Computed values

Q: What does revTPSS give for a tetragonal BiMgRb(100) slab [#129] (slab thickness = 7.4 Å)?
A: The electron affinity is 2.9 eV.

Task: estimate the HISS result for an ultrathin sheet of rhombohedral strontium iodide [#166] (2-layer stack).
Answer: electron affinity 2.3 eV